DFT results

With LC-ωPBE-D3(BJ)/SMD//B3LYP-D4 with no outer waters, we obtain for the aqueous conversion of [CdF3(H2O)2]⁻ (distorted trigonal bipyramidal, singlet) to [CdF3(H2O)]⁻ (tetrahedral, singlet) (reaction balanced with liquid water) (remark: not checked against measurements) a Gibbs energy change under standard-state conditions at 25 °C of -6.7 kJ mol⁻¹.
Calculations on the aqueous conversion of [Fe(C3H4N2)(OH)(H2O)4]⁺ (octahedral, quintet, ligand bound by 1 ring N, protonated at ring N) to [Fe(C3H4N2)(OH)(H2O)2]⁺ (tetrahedral, quintet, ligand bound by 1 ring N, protonated at ring N) (balanced by liquid water; ligand, in any protonation state: pyrazole) with r2SCAN-D4/SMD//B3LYP-D4 with no outer waters (remark: not checked against measurements) yield a Gibbs energy change under standard-state conditions at 25 °C of 16.9 kJ mol⁻¹.
Calculations on the aqueous conversion of [MoO2(C2H3O2)(OH)(H2O)2] (distorted octahedral, singlet, ligand bound by 1 carboxyl O) to [MoO2(C2H3O2)(OH)(H2O)] (octahedral, singlet, ligand bound by 2 carboxyl O) (balanced by liquid water; ligand, in any protonation state: acetate) with r2SCAN-D4/SMD//B3LYP-D4 with no outer waters (remark: not checked against measurements) yield a Gibbs energy change under standard-state conditions at 25 °C of -8.1 kJ mol⁻¹.
Calculations on the aqueous conversion of [Ce(C2H6O7P2)(H2O)7]²⁺ (tricapped trigonal prismatic, singlet, ligand bound by 2 phosphoryl O, protonated at alcohol O and phosphoryl O ×2) to [Ce(C2H7O7P2)(OH)(H2O)5]²⁺ (square antiprismatic, singlet, ligand bound by 2 phosphoryl O, protonated at alcohol O and phosphoryl O ×3) (balanced by liquid water; ligand, in any protonation state: 1-hydroxyethane-1,1-diphosphonate) with LC-ωPBE-D3(BJ)/SMD//B3LYP-D4 with no outer waters (remark: not checked against measurements) yield a Gibbs energy change under standard-state conditions at 25 °C of -4.0 kJ mol⁻¹.
With r2SCAN-D4/SMD//B3LYP-D4 with no outer waters, we obtain for the aqueous conversion of [Sn(C2H8N2)(H2O)2]²⁺ (distorted seesaw, singlet, ligand bound by 2 amine N) to [Sn(C2H9N2)(OH)(H2O)3]²⁺ (square pyramidal, singlet, ligand bound by 1 amine N, protonated at amine N) (balanced by liquid water; ligand, in any protonation state: ethylenediamine) (remark: not checked against measurements) a Gibbs energy change under standard-state conditions at 25 °C of 12.8 kJ mol⁻¹.
Calculations on the aqueous conversion of [Cu(C4H4NO2)(H2O)] (linear, singlet, ligand bound by 1 amide N) to [Cu(C4H4NO2)(H2O)2] (T-shaped, singlet, ligand bound by 1 amide N) (balanced by liquid water; ligand, in any protonation state: succinimidate) with LC-ωPBE-D3(BJ)/SMD//B3LYP-D4 with no outer waters (remark: not checked against measurements) yield a Gibbs energy change under standard-state conditions at 25 °C of 7.4 kJ mol⁻¹.
With ωB97M-V/SMD//B3LYP-D4 with no outer waters, we obtain for the aqueous conversion of [Ga(C3H6NO2)(H2O)4]²⁺ (octahedral, singlet, ligand bound by 1 amine N and 1 carboxyl O) to [Ga(C3H7NO2)(OH)(H2O)3]²⁺ (octahedral, singlet, ligand bound by 2 carboxyl O, protonated at amine N) (balanced by liquid water; ligand, in any protonation state: L-alaninate) (remark: not checked against measurements) a Gibbs energy change under standard-state conditions at 25 °C of 15.5 kJ mol⁻¹.
Calculations on the aqueous conversion of [Hf(CH4N2O)(OH)4(H2O)] (octahedral, singlet, ligand bound by 1 carbonyl O) to [Hf(CH4N2O)(OH)4(H2O)2] (pentagonal bipyramidal, singlet, ligand bound by 1 carbonyl O) (balanced by liquid water; ligand, in any protonation state: urea) with ωB97M-V/SMD//B3LYP-D4 with no outer waters (remark: not checked against measurements) yield a Gibbs energy change under standard-state conditions at 25 °C of 36.0 kJ mol⁻¹.